First-principles data

[DFT (PBEsol)] CsMoF3 (space group Pm-3m, cubic): Hill shear modulus = 24.96 GPa, isotropic Young's modulus in the Voigt–Reuss–Hill (VRH) scheme = 68.51 GPa, elastic stiffness coefficient c11 = 150.3 GPa, elastic stiffness coefficient c12 = 59.13 GPa, elastic stiffness coefficient c44 = 16.28 GPa, Poisson's ratio νH in the Hill approximation = 0.372
[PET-MAD-S 1.6 (machine-learned potential)] InAlAsSb (space group P3m1, trigonal): Hill shear modulus = 25.31 GPa, isotropic Young's modulus in the Voigt–Reuss–Hill (VRH) scheme = 65.58 GPa, elastic stiffness coefficient c11 = 91.59 GPa, elastic stiffness coefficient c12 = 39.98 GPa, elastic stiffness coefficient c13 = 26.70 GPa, elastic stiffness coefficient c33 = 111.2 GPa
[DFT (PBEsol)] Ga3AlAs3Sb (space group P3m1, trigonal) (remark: doubtful): Hill shear modulus = 28.09 GPa, isotropic Young's modulus in the Voigt–Reuss–Hill (VRH) scheme = 73.33 GPa, elastic stiffness coefficient c11 = 97.02 GPa, elastic stiffness coefficient c12 = 56.56 GPa, elastic stiffness coefficient c13 = 30.33 GPa, elastic stiffness coefficient c33 = 137.7 GPa
[MACE-MPA-0 (machine-learned potential)] NaBSe2 (space group Amm2): Hill shear modulus = 10.75 GPa, isotropic Young's modulus in the Voigt–Reuss–Hill (VRH) scheme = 28.29 GPa, maximum phonon frequency at Γ (simulation cell) = 763.3 cm⁻¹, Poisson's ratio νH in the Hill approximation = 0.316, longitudinal acoustic velocity (polycrystalline average) = 3.575 km/s, polycrystalline shear wave velocity = 1.853 km/s
[PET-OMat-S (machine-learned potential)] La2RuAlO6 (space group P4/mmm, tetragonal): Hill shear modulus = 71.65 GPa, isotropic Young's modulus in the Voigt–Reuss–Hill (VRH) scheme = 190.9 GPa, elastic stiffness coefficient c11 = 276.8 GPa, elastic stiffness coefficient c12 = 170.4 GPa, elastic stiffness coefficient c13 = 107.3 GPa, elastic stiffness coefficient c33 = 385.8 GPa
[MACE-MPA-0 (machine-learned potential)] FeAu2Ni4 (space group R-3m, rhombohedral): Hill shear modulus = 56.26 GPa, isotropic Young's modulus in the Voigt–Reuss–Hill (VRH) scheme = 151.7 GPa, elastic stiffness coefficient c11 = 265.5 GPa, elastic stiffness coefficient c12 = 145.9 GPa, elastic stiffness coefficient c13 = 107.6 GPa, elastic stiffness coefficient c33 = 250.8 GPa
[DFT (PBEsol)] ScYN2 (space group P4/mmm, tetragonal): Hill shear modulus = 141.1 GPa, isotropic Young's modulus in the Voigt–Reuss–Hill (VRH) scheme = 338.0 GPa, elastic stiffness coefficient c11 = 372.5 GPa, elastic stiffness coefficient c12 = 93.69 GPa, elastic stiffness coefficient c13 = 90.92 GPa, elastic stiffness coefficient c33 = 380.7 GPa
[PET-OMat-S (machine-learned potential)] RuSi2 (space group Fm-3m): Hill shear modulus = 43.74 GPa, isotropic Young's modulus in the Voigt–Reuss–Hill (VRH) scheme = 120.8 GPa, elastic stiffness coefficient c11 = 214.8 GPa, elastic stiffness coefficient c12 = 145.2 GPa, elastic stiffness coefficient c44 = 50.98 GPa